[DFT-r2SCAN] gadolinium contact to gallium arsenide (110): specific interface energy γ_i = -3.02 J m⁻²
[DFT-r2SCAN] trichromium silicide contact to Cd2SeTe(110): specific interface energy γ_i = 2.26 J m⁻²